HSE06 at r2SCAN's lattice predicts that O on P's site in zinc-blende GaP (F-43m) (charge -1, Cs symmetry, local vibrational mode: the only one) has a harmonic vibrational frequency (64-site supercell, single k-point) of 545 cm⁻¹.
r2SCAN on HSE06 geometries gives a Mg-for-Ga substitution paired with a S-for-O substitution in beta-Ga₂O₃ (C2/m) (charge 0, spin 1/2, on the O site with 3 Ga at a mean 1.91 Å and the Ga site with 6 O at a mean 2.00 Å, about C1 symmetry, nucleus: Ga with 5 O at 1.93 to 2.08 Å and 1 S at 2.33 Å, 2.33 Å from the atom with the most spin) (remark: this charge is never the stable one; the isotropic part lacks core polarization; in a test radical the isotropic part was over 25% off the all-electron value) a Fermi contact term for ⁶⁹Ga of -45.7 MHz and an anisotropic part (A∥ − a_iso)/2 of the ⁶⁹Ga hyperfine interaction of -1.13 MHz.
DD-r2SCAN predicts that a P-for-N substitution in wurtzite AlN (spin-polarized, total moment 0 μB at charge state +2 and 1 μB at charge state +1, not the lowest-energy structure but a metastable one at charge state +2) (remark: a lower electronic state was found; one vibration describes it poorly; such barriers missed their lab check, and real ones can be far lower) has a classical activation energy for hole capture at charge +1, from the CC diagram of 0.07 eV.
HSE06-D3(BJ)//r2SCAN+rVV10 predicts that the etch step *TiF + *O + HF(g) + HF(g) → *TiF-F + *O-H + HF(g), where F is shared with Ti (HF splitting its H-F bond over TiF and O, with a second HF as the proton's relay) on fluorinated TiO₂(101) (anatase) bearing 5.2 terminal F/nm² and 5.2 bridging F/nm² (at a site with one Ti that starts bonded to O at 1.86, O at 1.93, O at 1.93, O at 1.96, O at 2.00 and F at 1.98 Å, 1.16 nm² cell) (remark: not checked against measurements) has an E_coads (both molecules before reaction, negative when bound) of -0.58 eV, an overall reaction energy (isolated reactants to isolated products) of 0.72 eV, a ΔE_rxn from isolated reactants to adsorbed products (before desorption) of 0.42 eV and an E_des of the gaseous product of 0.30 eV.
r2SCAN+rVV10 on rev-vdW-DF2 geometries gives an ordered monolayer of the amine C10H6F17N (R-NH2 → RNH2*, R = 1H,1H,2H,2H-perfluorodecyl) on clean Re(0001) single-crystal surface (remark: not checked against measurements; a small difference, which magnifies errors) a differential reaction energy per molecule from 2.54 to 3.05 molecules/nm² (negative = favorable) of -1.6 eV and a differential reaction energy per molecule from 3.05 to 3.81 molecules/nm² (negative = favorable) of -1.8 eV.
transition-state theory on r2SCAN+rVV10 gives the etch step (*O)3SiF + HF(g) + HF(g) → (*O)2SiF2 + *OH + HF(g) (HF breaking the Si-O back bond, with a second HF as the proton's relay) on α-quartz SiO2(10-10) with 7.6 vicinal silanols per nm² (1.31 nm² cell) (remark: this method missed its lab check on barriers; a lower path may exist; the reference surface relaxed to a lower form) a log₁₀[k(25 °C)/s⁻¹] for reaction from the adsorbed complex of -22.9, a log₁₀[k(250 °C)/s⁻¹] for reaction from the adsorbed complex of -8.1 and a log₁₀[k(600 °C)/s⁻¹] for reaction from the adsorbed complex of -0.3.
r2SCAN+rVV10 predicts that one N2 molecule in amorphous La₂Si₂O₇ network (at one cell's bottleneck, in a ring of 2 La, 3 Si and 5 O atoms, centred 0.7 Å from the nearest atom of the undisturbed glass, closest contact N to O 2.47 Å) (remark: not checked against measurements; a learned potential made the glass; bonds of the glass change) has an activation energy for permeation, from the gas phase to the top of the easiest path through the glass of 2.37 eV and a zero-point contribution to the permeation barrier of 0.06 eV.
r2SCAN+rVV10 gives the band of the symmetric Ga-C stretch of CH3 bonded to Ga (one mode per cell) at the reacting site after the step Ga(CH3)3(g) → Ga(CH3)2* + CH3* (at two bonded surface atoms (bare Si and bare Si)) on otherwise H-covered Si(110) (1.3 nm² cell) (remark: not checked against measurements; the product may have lower forms) an infrared intensity I⊥ (per cell, field perpendicular to the surface plane) of 13 km/mol.
LC-ωPBE-D3(BJ)/SMD//B3LYP-D4 gives the aqueous cleavage of the Si-C bond of Si(OH)F2-CH2SiH3 (a cluster model of SiC or SiCO) by F⁻ with NH4⁺ (associative mechanism, 3 additional explicit waters, preformed etchant complex at 1 mol/L) (remark: this method missed its lab check; B3LYP-D4 and ωB97M-V disagree, so the saddle may be misplaced) a Gibbs energy of activation at 25 °C taken as the largest increase from the reactants or any preceding minimum of 142.6 kJ/mol and a base-10 logarithm of the per-bond Eyring rate in s⁻¹ at 25 °C and a pre-associated etchant concentration of 1 mol L⁻¹ of -12.2.
r²SCAN predicts that Si solute at the Σ19 (116)/[1-10] symmetrical tilt grain boundary of bcc W (W-site substitution at the loosest site, GB area per solute 0.62 nm²) (remark: this method missed its lab check) has a segregation energy from substitutional solution in bulk tungsten (negative when the solute is bound) of -0.30 eV.
GGA-PBEsol predicts that the band of the Hf-O stretch of OH bonded to Hf and In (mixed with the In-O stretch of OH bonded to Hf and In; one mode per cell) at the reacting site after the step O-HfCl3* + H2O → O-HfCl2(OH)* + HCl (earlier: HfCl4 binds at O-H and loses Cl as HCl) on OH-terminated amorphous InGaZnO₄ (6.9 OH nm⁻²) (simulation cell of 1.2 nm²) (remark: such values missed their lab check in r2SCAN+rVV10; one small patch, and a learned potential made the glass; other bonds also changed, which the equation doesn't show; the product may have lower forms; less sure, as it couples to atoms that were held) has a vibrational frequency in the harmonic approximation of 348 cm⁻¹.
ωB97M-V/SMD//B3LYP-D4 gives the aqueous cleavage of the Hf-O bond of HfF3-OSi(OH)3 (a cluster model of a silicate of Hf) by H2O2 (keeping its O-O bond) (3 further explicit waters, etchant at 1 mol/L, a path on which the metal first binds the new group) (remark: this method missed its lab check; B3LYP-D4 and ωB97M-V disagree, so the saddle may be misplaced; the metal has fewer neighbors than in many solids, so may react far more easily than its film; the metal may hold too few waters; ωB97M-V's barriers on metals are below measured ones; forms with a further bridge, which can be much lower, were left out) a Gibbs energy of activation at 25 °C taken as the largest increase from the reactants or any preceding minimum of 35.3 kJ/mol and a log10(k_Eyring/s⁻¹) per bond at 25 °C with 1 mol/L etchant of 6.6.